DFT results

Compound, Space group, Case, Theory, Remark, Result
Ta₂LuB₆, R3̄m, (011̄2) face, r²SCAN, -, surface energy 2.4 J/m2
Hf₃C₂Bi₂, R3̄m, -, r²SCAN, -, density 11.75 g/cm³; energy above competing phases -31 meV/atom; cohesive energy 6.34 eV/atom; states at Fermi level 0.23 per eV per atom
CdSn3Se7, R-3, -, r2SCAN+rVV10, -, net magnetic moment 0.0 μB/atom
Hf₃GeO₈, I4̄2m, -, r²SCAN, without LO-TO splitting, highest zone-center phonon frequency 764 cm-1
Sn₇Ga₁₅ScNiO₄₀, Pm, "(021) face, without spin polarization", r²SCAN, may be polar, surface energy 1.0 J/m2
Ta₃Sn₃Al₄S₂₀, P1, -, r²SCAN, -, density 3.88 g/cm³; energy above competing phases 96 meV/atom; cohesive energy 4.41 eV/atom; states at Fermi level 0.21 per eV per atom
AcNbO4, P2/c, -, r²SCAN, -, density 7.20 g/cm³; energy above competing phases 23 meV/atom; cohesive energy 6.94 eV/atom
MnMg₂O₄, P4₁22, -, r2SCANh, the magnetic order is undecided, net magnetic moment 0.0 μB/atom
AgCu4ZnO8, C2/m, -, r²SCAN, -, density 5.85 g/cm³; energy above competing phases 136 meV/atom; cohesive energy 3.63 eV/atom; states at Fermi level 0.31 per eV per atom
MoTaSe₂S₂, P2/c, -, r²SCAN, -, bulk modulus 37 GPa
Cu2Ge2WSe4S4, P-42m, neutral Cu vacancy, r²SCAN, -, change of the net moment by a vacancy 0.00 μB
Y2GaHf3N3, Cmcm, (023) surface, r²SCAN, -, surface energy 2.0 J/m2
Li2Sr2AgAsTe2, P63/mmc, -, r²SCAN, -, electronic permittivity by r2SCAN 7.49
Ga₂Cu₂Pt₃, Ibam, -, r²SCAN, -, net magnetic moment 0.0 μB/atom
Al₄CuNi₅Mn₆, R3m, (112̄3) face, r²SCAN, -, surface energy 1.9 J/m2
La3Cu3Bi4, I-43d, -, HSEsol, -, computed least direct gap 0.59 eV; density 9.71 g/cm³; energy above competing phases -37 meV/atom
TlBa2ReO6, P21/c, -, r²SCAN, -, volume 17 Å³/atom
Ca₃O₅C, I4/mcm, -, r²SCAN, -, density 3.57 g/cm³; energy above competing phases 98 meV/atom; cohesive energy 5.80 eV/atom
Be₄Ti₉C₉, R3̄m, (0001) face, r²SCAN, -, surface energy 2.5 J/m2
La2AcNi6B6C3, Immm, -, r²SCAN, -, volume 12 Å³/atom
La5Se4S4, I-4, -, r2SCAN+rVV10, -, volume 27 Å³/atom
W24N47Cl, P1, -, r2SCANh, -, net magnetic moment 0.0 μB/atom
Zr8Ti4In4C6Bi3As, P-3m1, -, GGA-PBEsol, -, density 7.59 g/cm³; energy above competing phases 81 meV/atom; states at Fermi level 0.38 per eV per atom
Ta₂MgO₆, Fddd, -, HSE06, -, net magnetic moment 0.0 μB/atom
half-Heusler NiTiSb, -, (100) face, r²SCAN, -, work function 4.0 eV
CuBTe₂, P3̄m1, -, HSE06+D3, -, formation energy 0.3 eV/atom
AgHf₂B₃, Cmcm, -, r²SCAN, -, density 11.55 g/cm³; cohesive energy 6.47 eV/atom; states at Fermi level 0.188 per eV per atom
Ga₃Ni₄Ge₄, R3̄m, -, r²SCAN, -, net magnetic moment 0.0 μB/atom
TiSe₃, P2₁/m, -, rev-vdW-DF2, -, density 5.55 g/cm³; energy above competing phases 8 meV/atom; states at Fermi level 0.26 per eV per atom
CaZr2O5, Cmcm, -, r²SCAN, -, static dielectric constant 13
ZnRuNi₆, I4₁/amd, -, r²SCAN, -, density 9.56 g/cm³; energy above competing phases 45 meV/atom; cohesive energy 4.48 eV/atom; states at Fermi level 0.66 per eV per atom
Ni₂CoSi₃, Cmmm, (131) face, r²SCAN, -, work function 4.7 eV